First-principles data

When La2Fe2Cd (space group Pbam) is calculated with PBE, the mean atomic volume is 23.7 Å3/atom.

When ZrCo₆Si₂Ge₄ (space group P6̄m2, No. 187) is calculated with PBE, the density of states within about 0.4 eV of the Fermi energy is 0.652 states/eV per atom.